IrCu (P4/nmm), (101) surface, 10.1 Å film
functional: DFT (r2SCAN)
γ<sub>surf</sub>: 2.40 J/m²

hexagonal Ag<sub>5</sub>Al (P-62m), (10-10) surface plane, thickness t = 4.3 Å
functional: EAM (force field)
γ<sub>surf</sub>: 1.12 J/m²